First-principles data

[r2SCAN+rVV10] H-covered AlN(0001)-2×2 with N adatoms, neutral As atom on N's site, lateral cell size 1.00 nm² (remark: includes a rearrangement of the surface): mean length of the As atom's bonds to the host (in an adatom's place) = 2.52 Å, mean length of the As atom's bonds to the host (in the second atomic layer) = 2.43 Å, mean length of the As atom's bonds to the host (in the fourth atomic layer) = 2.42 Å